First-principles data

| crystal | space group | system | theory | substitutional energy [eV] |
|---|---|---|---|---|
| Ta-Ru-Al compound TaRu2Al | P4/mmm, #123 | Ag dopant on a Ru site (Ag_{Ru}), 1 in 16 | PET-MAD-S 1.6 (machine-learned potential) | 2.40 |